the 180° domain wall on (010) in polar orthorhombic (Pca21) HfO2, with the tetragonal pattern kept and the polar layers shifted by half a cell, strained across the polar axis by 0% along a and -3% along b; DFT (r2SCAN) (remark: not checked against measurements); areal energy density of the domain wall: 470.7 mJ/m²; E_m of the whole wall for one step, with O retained in its cation tetrahedron: 62.0 mJ/m²; polarisation jump ΔP across the wall, oxygen not leaving its cation tetrahedron: 114.9 μC/cm2